Computed values

Formula, Space group, Case, Functional, Remark, Result, measured
Sr₂Rh₄ZnSn₃, C222, "Sb atom occupying a Sn lattice site (5-fold site), 1 in every 9 substituted", r2SCAN, -, a 6.300 Å; b-axis length 6.309 Å; cell length c 10.74 Å; ⟨d⟩ from the doped site to its 5 NNs 2.603 Å; relative change in mean atomic volume -0.180 %, -
CaPdAlSi₂, I-4m2, "Ga atom occupying a Si lattice site, 1 in every 18 substituted", r2SCAN, -, a 4.081 Å; cell length c 10.58 Å; ⟨d⟩ from the doped site to its 5 NNs 2.532 Å; relative change in mean atomic volume 0.347 %, -
HfZr4Zn5, P4/mmm, "(110) surface, 7.0 Å film", HSE06, -, E_vac − E_F 4.19 eV, -
Au₅AgGa₂, I4/mcm, "neutral Ga vacancy, 32-atom supercell, referenced to the pure elements", HSE06, doubtful: it includes the strain energy of another functional's geometry, ΔE_f 0.39 eV, -
Hf6VBi2, P31m, "P substituting for Bi, 1 in 6", r2SCAN, -, a 7.696 Å; cell length c 3.752 Å; ⟨d⟩ from the doped site to its 9 NNs 2.845 Å; relative change in mean atomic volume -2.873 %, -
MnZnSnSe4, Imma, "Li substituting for Zn, 1 in 4", PBEsol+DMFT, -, max. long-lived d moment (PM state) 4.416 μB; largest unscreened (instantaneous) d-shell local moment 4.469 μB, -
LaNb₂Fe₉, C2/m, -, PBEsol, -, a 8.371 Å; b-axis length 4.832 Å; cell length c 8.321 Å, -
Ta3Si2, P4/mbm, "Ni substituting for Si, 1 in 12", HSE06, -, DOS within ~0.4 eV of E_F 0.335 states/eV per atom, -
Sn2Ge7Si7, Pm, "Sb substituting for Sn (next to 3 Ge and 1 Si), 1 in 4", r2SCAN+rVV10, doubtful: it includes the strain energy of another functional's geometry, energy of substitution 0.52 eV, -
MgFe2, P63/mmc, "(10-10) surface, 4.1 Å film", r2SCAN, -, surface formation energy 1.44 J m⁻², -
ordered PbSe₀.₆Te₀.₄, Immm, "neutral Pb vacancy (site 3 of 3), 30-atom supercell, referenced to the pure elements", optB86b-vdW, doubtful: it includes the strain energy of another functional's geometry, ΔE_f 2.15 eV, -
Rb2MnHgCl6, R-3, -, HISS, not the ground state, calculated largest energy gap near the Fermi level 2.368 eV; calculated energy of the lowest unoccupied state relative to the highest occupied state 2.368 eV; largest on-site spin moment 4.625 μB, -
(11-20)-oriented Y₃Sc₂ surface, R-3m, slab thickness = 5.1 Å, PBEsol, -, surface formation energy 1.23 J m⁻², -
(001)-oriented layered perovskite potassium tetrafluorozincate surface, -, slab thickness = 13.0 Å, HISS, -, calculated E_gap 7.23 eV, -
CoNi₂, -, "(001)-oriented film, with a thickness of about 10 Å", r2SCAN, doubtful, spin polarization P close to the Fermi level -74.62 %, -
PdGa₄Al, I4/mcm, -, rVV10, -, DOS within ~0.4 eV of E_F 0.286 states/eV per atom; G_Hill 36.27 GPa; Young's modulus E in the Hill approximation 92.60 GPa; elastic stiffness coefficient c11 115.1 GPa; elastic stiffness coefficient c12 32.20 GPa; elastic stiffness coefficient c13 44.83 GPa, -
WPt₂Ni, -, "(100)-oriented film, ~10 Å thick ({110} of the parent tetragonal lattice), outermost Ni replaced by Mn", PBEsol+DMFT, -, max. long-lived d moment (PM state) 3.855 μB; largest unscreened (instantaneous) d-shell local moment 3.957 μB, -
Mn₅B₃, Fmmm, "neutral B vacancy (10-fold site), 32-atom supercell, Mn-rich conditions", r2SCAN+rVV10, -, ΔE_f 1.92 eV, -
langasite-type Sr₃Fe₃Si₂NbO₁₄, -, "Al atom occupying a Si lattice site, 1 in every 6 substituted", PBEsol, not the ground state, energy of substitution 1.65 eV, -
MgLaNi₂Si₂, C2/m, "Fe atom occupying a Ni lattice site, 1 in every 8 substituted", r2SCAN, -, a 7.108 Å; b-axis length 4.105 Å; cell length c 7.007 Å; ⟨d⟩ from the doped site to its 7 NNs 2.477 Å; relative change in mean atomic volume 0.481 %, -
ZnPt₁₇Si₉, Cm, -, HSE06, -, DOS within ~0.4 eV of E_F 0.097 states/eV per atom, -
Ti₄MoC₅, R-3m, "Hf atom occupying a Ti lattice site (site 1 of 2), 1 in every 16 substituted", r2SCAN, -, DOS within ~0.4 eV of E_F 0.247 states/eV per atom, -
stannite-type Cu₂HgSnSe₄, -, "B atom occupying a Sn lattice site, 1 in every 4 substituted", BEEF-vdW, -, calculated energy of the lowest unoccupied state relative to the highest occupied state 0.000 eV, -
La2PtCuGe4, Amm2, "(010) surface, 10.9 Å film", HSE06, -, E_vac − E_F 3.81 eV, -
ordered IrIn₀.₂Al₀.₈, P4/mmm, -, PET-MAD-S 1.6 (machine-learned potential), without LO-TO splitting, highest phonon wavenumber at q = 0 (without LO–TO splitting) 435 cm⁻¹, -
CrCo₃, -, "(0001)-oriented film, thickness ≈ 8 Å, Ir substituted for the outermost Co", LDA, -, E_vac − E_F 5.68 eV, -
Ca₂MgO₃, P-3m1, -, rigid-ion Morse (force field), -, wavenumber of the lowest-lying optical phonon at the Brillouin zone centre (negative if imaginary) 158.8 cm⁻¹, -
MnPt2Zn8, Immm, -, HISS, not the ground state, calculated E_gap 0.00 eV, -
(110)-oriented ZrRuFeSn surface, F-43m, slab thickness = 4.4 Å, PBEsol, -, surface formation energy 1.85 J m⁻², -
(10-10)-oriented barium oxide surface, P6₃/mmc, slab thickness = 11.7 Å, HSE06, -, ionization energy 3.50 eV, BaO (Fm-3m): ionisation energy 5 eV (photoemission threshold)
c-boron arsenide, -, -, r2SCAN, -, calculated largest energy gap near the Fermi level 1.375 eV; calculated energy of the lowest unoccupied state relative to the highest occupied state 1.375 eV, band gap 1.82 eV (zincblende)
(100)-oriented K₂PtH₄ surface, P4₂/mnm, slab thickness = 13.9 Å, LDA, -, calculated E_gap 2.87 eV, -